DFT (r2SCAN) run on Ti5Ru [P4/mmm, No. 123] finished: formation energy = -0.24 eV per atom
DFT (LDA) run on magnesium molybdate [P4/nbm, No. 125] (remark: doubtful: it includes the strain energy of another functional's geometry) finished: formation energy = -2.56 eV per atom [experiment: MgMoO4 (C2/m): formation enthalpy = -1400.8 kJ/mol (298 K)]
optPBE-vdW run on Ti4TaMn [C2/m] (remark: doubtful: it includes the strain energy of another functional's geometry) finished: formation energy = -0.09 eV per atom
DFT-PBEsol run on LiInF3 [P-1, No. 2] finished: formation energy = -2.49 eV per atom
mBEEF run on NiCoRuSi2 [Pmma, No. 51] (remark: doubtful: it includes the strain energy of another functional's geometry) finished: formation energy = -0.38 eV per atom
PET-OMat-S (machine-learned potential) run on AuCu2Sn3 [R-3] finished: formation energy = -0.09 eV per atom
DFT (r2SCAN) run on Mg2Sb3As [Cm, No. 8] finished: formation energy = -0.23 eV per atom
OFR2 run on cobalt monosilicide [P2_1/c, No. 14] (remark: doubtful: it includes the strain energy of another functional's geometry) finished: formation energy = -0.55 eV per atom [experiment: CoSi (P213): formation enthalpy = -100.4 kJ/mol (298 K)]
DFT-PBEsol run on MnFeCo2Ni6 [P2_1/m, No. 11] finished: formation energy = -0.02 eV per atom
r2SCAN+SOC run on Sr2Ir2Sn [C2/c] (remark: doubtful: it includes the strain energy of another functional's geometry) finished: formation energy = -0.54 eV per atom
optPBE-vdW run on Pt4AgCu5 [P4/mmm, No. 123] (remark: doubtful: it includes the strain energy of another functional's geometry) finished: formation energy = -0.09 eV per atom
PET-OMat-S (machine-learned potential) run on KRh2As2 [I4/mmm] finished: formation energy = -0.61 eV per atom